Computed values

crystal, space group, case, method, remark, ΔE_f [eV per atom]
CuAlF6, "R-3, rhombohedral", -, HSE, -, -2.58
Ag3TaSe2Te2, "Cmm2, orthorhombic", -, HSE, doubtful: it includes the strain energy of another functional's geometry, -0.45
AgAu3In8, "Pm-3m, cubic", -, PET-OMAD-S (machine-learned potential), -, -0.19
HgHfO3, "R-3c, rhombohedral", -, mBEEF, doubtful: it includes the strain energy of another functional's geometry, -2.35
ZrTiN2, P-6, -, r²SCAN, -, -1.55
Ga2Al3N3As2, "Imm2, orthorhombic", -, SCAN, doubtful: it includes the strain energy of another functional's geometry, -0.61
sulfur(IV) oxide, "Ama2, orthorhombic", -, GGA-PBEsol, -, -0.98
Na2Al2SSe3, "C2, monoclinic", -, r²SCAN, -, -1.28
TiSi4TaC6, "P3m1, trigonal", -, WC, doubtful: it includes the strain energy of another functional's geometry, -0.10
MoW2, "Cmme, orthorhombic", -, HSE, doubtful: it includes the strain energy of another functional's geometry, 0.00
ordered Sn0.5Ge2.5Pb, "Cmm2, orthorhombic", -, GGA-PBEsol, -, 0.19
AuInGe2O6, "R3, rhombohedral", -, DFT-LDA, doubtful: it includes the strain energy of another functional's geometry, -1.38
MgMo4AlC2, "P-6m2, hexagonal", -, SOGGA, -, -0.12
Li6SbAs, P4/mmm, 1 + 1 superlattice, PET-MAD-S 1.6+D3(BJ) (machine-learned potential), -, -0.79
ordered AlAs0.25Sb0.75, "I-42m, tetragonal", -, HSE, -, -0.36
Hf2ZnNi3Al2, "P-4m2, tetragonal", -, GGA-PBEsol, -, -0.54
W3Ru, "Immm, orthorhombic", -, PET-OMat-S (machine-learned potential), -, 0.15
AgZn2Ga, "R3m, rhombohedral", -, GGA-PBEsol, -, -0.01
BaBi2Se4, "R-3m, rhombohedral", -, r2SCAN+rVV10, -, -0.94
NbRuIrCu, "Pmmm, orthorhombic", -, GGA-PBEsol, -, -0.23
MnNi2Al3, "P4/mmm, tetragonal", -, SOGGA, -, -0.53
AgMgBO3, "P-1, triclinic", -, r²SCAN, -, -2.12
CaGa3Al, "I4mm, tetragonal", -, HSE, doubtful: it includes the strain energy of another functional's geometry, -0.34
ordered Cs0.5Li0.5H, "R3m, rhombohedral", -, PBEsol+D4, -, -0.14
SrZn2F6, "C2/m, monoclinic", -, MS-PBEl, doubtful: it includes the strain energy of another functional's geometry, -2.71
Ga2Se2Te, "Immm, orthorhombic", -, r2SCAN+SOC, -, -0.33
Sc2TiZn6, "P6/mmm, hexagonal", -, MACE-MPA-0 (machine-learned potential), -, -0.30
Rb2VF4, "I4/mmm, tetragonal", -, WC, doubtful: it includes the strain energy of another functional's geometry, -2.92
lithium cadmium borate, "P-1, triclinic", -, MACE-MPA-0+D3(BJ) (machine-learned potential), -, -2.13
Ca3PBr3, Pm-3m, -, DFT-LDA, -, -2.19
SiGe3S4Se4, "P1, triclinic", -, r²SCAN, -, -0.43
Mg2Hg2STe3, "Pmm2, orthorhombic", -, GGA-PBEsol, -, -0.53